First-principles data

CNC(CH₂)NC* → CH₂CNC* + CN* on Ru(0001)
functional: RPBE//rev-vdW-DF2
activation barrier from the adsorbed reactant: 1.06 eV

PF₂O(ads) → PF₂(ads) + O(ads) on the Mo(110) surface
functional: optB88-vdW//rev-vdW-DF2
remark: the same calculation in rev-vdW-DF2 missed its lab check
activation barrier from the adsorbed reactant: 0.55 eV